Calculated properties

Formula & System & Functional & Remark & s-channel spin population in the atom's projector augmented-wave sphere [electrons] & p component of the local spin magnetization in the PAW sphere [electrons] \\
\hline
InGaZnO$_4$ (amorphous, low density, 5.24 g/cm³) & O atom (neighbours Zn at 1.93 Å (which has 4 O), Zn at 2.09 Å (4 O), In at 2.14 Å (5 O), In at 2.17 Å (5 O); 2.39 Å from the defect) at interstitial H (charge 0; as H on metal; nearest metals Zn at 1.7 Å, Zn at 2.3 Å, Zn at 2.9 Å, Ga at 3.1 Å and In at 3.4 Å) & HSE06 on r2SCAN geometries & a learned potential made the glass; this form is never the stable one in HSE06 & 0.005 & 0.084 \\